With PBE+D3(BJ), we obtain for hexagonal WSSe (space group P-6m2) (on the lattice of ReSSe) an average distance from each atom to its closest neighbor of 2.459 Å and a ⟨d⟩ from the W site to its 6 NNs of 2.459 Å. With DFT-PBEsol, we obtain for orthorhombic TiSc2SrO6 (space group Imm2) (on the lattice of BaSc2TiO6) an average distance from each atom to its closest neighbor of 1.974 Å and a ⟨d⟩ from the Sr site to its 5 NNs of 2.552 Å. Calculations on a sheet of HfS2 with DFT-PBE yield an average distance from each atom to its closest neighbor of 2.555 Å, a z_max − z_min of the atomic positions of 2.890 Å, a lattice parameter a of 3.650 Å and a ⟨d⟩ from the Hf site to its 6 NNs of 2.555 Å. With DFT-PBEsol, we obtain for monoclinic ordered CoGe0.5Si0.5 (space group P2_1) (+1% biaxial strain in the (001) plane, other dimensions held) an average distance from each atom to its closest neighbor of 2.336 Å, a shortest center-to-vertex distance in the Si coordination polyhedron of 2.315 Å and a d_max from Si to its first coordination shell of 2.827 Å.